Calculated properties

At the LAK on r2SCAN geometries level, an O atom (bonded to 1 In and 2 Ga; 3.21 Å from the defect) at an O vacancy (charge +2; the missing O was bonded to 2 Ga and 1 Zn; nearest metals Zn at 2.0 Å, Ga at 2.4 Å, Ga at 3.0 Å, Zn at 3.5 Å and In at 3.6 Å) in amorphous InGaZnO_x (In/Ga/Zn molar ratio 1/4/1) (remark: such values missed their lab check; a learned potential made the glass) shows a quadrupole coupling C_Q of ¹⁷O of 4.61 MHz.

According to LAK on r2SCAN geometries, an O atom (bonded to 1 Ga and 3 Zn; 3.33 Å from the defect) at interstitial H (charge +1; as a hydroxyl; nearest metals Ga at 2.2 Å, Ga at 2.4 Å, Zn at 2.5 Å, Zn at 2.7 Å and Zn at 2.9 Å) in amorphous gallium zinc oxide with an atomic Ga:Zn ratio of 1:2 (remark: such values missed their lab check; a learned potential made the glass) has a quadrupole coupling C_Q of ¹⁷O of -2.80 MHz.

According to HSE06 on r2SCAN geometries, an O atom (bonded to 2 In and 1 Ga; 2.68 Å from the defect) at an O vacancy (charge +2; the missing O was bonded to 2 In and 2 Zn; nearest metals In at 2.3 Å, In at 2.6 Å, Zn at 2.7 Å, Zn at 3.0 Å and Zn at 3.1 Å) in amorphous InGaZnO_x (In/Ga/Zn molar ratio 2/1/3) (remark: such values missed their lab check; a learned potential made the glass) has a quadrupole coupling C_Q of ¹⁷O of 3.51 MHz.

At the HSE06 on r2SCAN geometries level, an O atom (bonded to 4 In; 3.10 Å from the defect) at an O vacancy (charge +2; the missing O was bonded to 3 In; nearest metals In at 2.2 Å, In at 2.3 Å, In at 2.4 Å, Ga at 3.6 Å and Ga at 3.8 Å) in amorphous indium gallium oxide with an atomic In:Ga ratio of 3:1 (remark: such values missed their lab check; a learned potential made the glass; includes a lasting rearrangement of the glass) shows a quadrupole coupling C_Q of ¹⁷O of -1.03 MHz.

At the LAK on r2SCAN geometries level, an O atom (bonded to 3 Ga; 2.99 Å from the defect) at an O vacancy (charge +2; the missing O was bonded to 4 Ga; nearest metals Ga at 2.1 Å, Ga at 2.3 Å, Ga at 2.4 Å, Ga at 2.7 Å and Ga at 3.1 Å) in amorphous indium gallium oxide with an atomic In:Ga ratio of 1:5 (remark: such values missed their lab check; a learned potential made the glass; includes a lasting rearrangement of the glass) shows a quadrupole coupling C_Q of ¹⁷O of 6.73 MHz.

According to DFT-r2SCAN, an O atom (bonded to 4 In; 3.92 Å from the defect) at interstitial H (charge +1; as a hydroxyl; nearest metals In at 2.5 Å, In at 2.6 Å, In at 2.8 Å, Ga at 2.8 Å and In at 3.1 Å) in amorphous indium gallium oxide with an atomic In:Ga ratio of 2:1 (remark: such values missed their lab check; a learned potential made the glass) has a quadrupole coupling C_Q of ¹⁷O of 2.22 MHz and a field-gradient asymmetry η of 0.58.

At the DFT-r2SCAN level, an O atom (bonded to 3 Ga; 3.02 Å from the defect) at interstitial H (charge -1; as a hydroxyl; nearest metals Zn at 2.7 Å, Ga at 2.7 Å, Ga at 2.9 Å, In at 2.9 Å and Ga at 3.2 Å) in amorphous InGaZnO_x (In/Ga/Zn molar ratio 1/3/2) (remark: such values missed their lab check; a learned potential made the glass; metals trap two of the electrons, and in HSE06 such forms are almost never as stable as charge +1) shows a quadrupole coupling C_Q of ¹⁷O of 5.79 MHz and a field-gradient asymmetry η of 0.34.

According to LAK on r2SCAN geometries, an O atom (bonded to 2 In and 2 Zn; 3.86 Å from the defect) at interstitial H (charge -1; as a hydroxyl; nearest metals In at 2.5 Å, Zn at 2.5 Å, In at 2.6 Å, In at 2.7 Å and In at 3.0 Å) in amorphous indium zinc oxide with an atomic In:Zn ratio of 2:1 (remark: such values missed their lab check; a learned potential made the glass; it may ionize in a larger cell; metals trap two of the electrons, and in HSE06 such forms are almost never as stable as charge +1) has a quadrupole coupling C_Q of ¹⁷O of -2.81 MHz.

At the LAK on r2SCAN geometries level, an O atom (bonded to 1 In, 1 Ga and 1 Zn; to 1 In, 2 Ga and 1 Zn without the defect; 2.95 Å from the defect) at interstitial H (charge +1; as a hydroxyl; nearest metals Zn at 2.4 Å, Ga at 2.4 Å, Zn at 2.6 Å, In at 2.7 Å and Ga at 3.3 Å) in amorphous In-Ga-Zn oxide (In:Ga:Zn = 1:1:4) (remark: such values missed their lab check; a learned potential made the glass; includes a lasting rearrangement of the glass) shows a quadrupole coupling C_Q of ¹⁷O of 4.14 MHz.

According to HSE06 on r2SCAN geometries, an O atom (bonded to 3 Ga; 2.56 Å from the defect) at an O vacancy holding one H (charge -1; as H on metal; the missing O was bonded to 1 In and 2 Ga; nearest metals Ga at 1.7 Å, In at 1.8 Å, Ga at 2.1 Å, Ga at 3.0 Å and Ga at 3.5 Å) in amorphous In-Ga-Zn oxide (In:Ga:Zn = 2:3:1) (remark: such values missed their lab check; a learned potential made the glass; the structure isn't a minimum in HSE06; metals trap two of the electrons, and in HSE06 such forms are almost never as stable as charge +1; includes a lasting rearrangement of the glass) has a quadrupole coupling C_Q of ¹⁷O of 5.03 MHz.

At the HSE06 on r2SCAN geometries level, an O atom (of a hydroxyl; neighbours Zn at 1.96 Å (which has 4 O), Zn at 2.04 Å (4 O), Zn at 2.12 Å (4 O); H at 0.979 Å; 0.98 Å from the defect) at interstitial H (charge +1; as a hydroxyl; nearest metals Zn at 2.4 Å, Zn at 2.4 Å, Zn at 2.6 Å, Ga at 2.7 Å and Zn at 2.7 Å) in amorphous Ga-Zn oxide (Ga:Zn = 1:1) (remark: such values missed their lab check; a learned potential made the glass; includes a lasting rearrangement of the glass) shows a quadrupole coupling C_Q of ¹⁷O of -5.37 MHz and a field-gradient asymmetry η of 0.88.

According to HSE06 on r2SCAN geometries, an O atom (neighbours Zn at 1.98 Å (which has 4 O), In at 2.11 Å (5 O), In at 2.24 Å (5 O), In at 2.26 Å (5 O); 2.55 Å from the defect) at an O vacancy holding one H (charge -1; as H on metal; the missing O was bonded to 1 In, 1 Ga and 2 Zn; nearest metals Ga at 1.8 Å, Zn at 2.1 Å, In at 2.4 Å, Zn at 2.7 Å and Ga at 3.2 Å) in amorphous In-Ga-Zn oxide (In:Ga:Zn = 3:2:1) (remark: such values missed their lab check; a learned potential made the glass; it may ionize in a larger cell; metals trap two of the electrons, and in HSE06 such forms are almost never as stable as charge +1) has a quadrupole coupling C_Q of ¹⁷O of -2.62 MHz and a field-gradient asymmetry η of 0.59.

According to DFT-r2SCAN, an O atom (bonded to 2 In and 1 Zn; 2.99 Å from the defect) at an O vacancy with one H 4.0 Å away (charge -1; as H on metal; the missing O was bonded to 4 In; the metals nearest to the vacant site are In at 1.7 Å, In at 1.9 Å, In at 2.0 Å, Zn at 3.7 Å and Ga at 3.8 Å) in amorphous InGaZnO_x (In/Ga/Zn molar ratio 4/1/1) (remark: such values missed their lab check; a learned potential made the glass; metals trap two of the electrons, and in HSE06 such forms are almost never as stable as charge +1) has a quadrupole coupling C_Q of ¹⁷O of 5.61 MHz and a field-gradient asymmetry η of 0.30.

According to DFT-r2SCAN, an O atom (bonded to 2 In and 1 Ga; 3.57 Å from the defect) at interstitial H (charge +1; as a hydroxyl; nearest metals In at 2.5 Å, In at 2.5 Å, In at 2.7 Å, Zn at 3.0 Å and In at 3.3 Å) in amorphous InGaZnO_x (In/Ga/Zn molar ratio 2/1/2) (remark: such values missed their lab check; a learned potential made the glass) has a quadrupole coupling C_Q of ¹⁷O of 4.86 MHz and a field-gradient asymmetry η of 0.44.

According to HSE06 on r2SCAN geometries, an O atom (bonded to 3 In and 1 Zn; 3.53 Å from the defect) at an O vacancy (charge +2; the missing O was bonded to 2 In and 2 Zn; nearest metals In at 2.2 Å, Zn at 2.5 Å, Zn at 2.5 Å, Zn at 2.9 Å and Zn at 3.2 Å) in amorphous In-Ga-Zn oxide (In:Ga:Zn = 5:1:6) (remark: such values missed their lab check; a learned potential made the glass; includes a lasting rearrangement of the glass; the sign means little, as η is near 1) has a quadrupole coupling C_Q of ¹⁷O of 3.01 MHz.

At the LAK on r2SCAN geometries level, an O atom (bonded to 3 Ga; 3.62 Å from the defect) at interstitial H (charge -1; as a hydroxyl; nearest metals Ga at 2.4 Å, Ga at 2.4 Å, Ga at 2.9 Å, Ga at 3.3 Å and Ga at 3.4 Å) in amorphous Ga2O3 (remark: such values missed their lab check; a learned potential made the glass; metals trap two of the electrons; includes a lasting rearrangement of the glass) shows a quadrupole coupling C_Q of ¹⁷O of 5.26 MHz.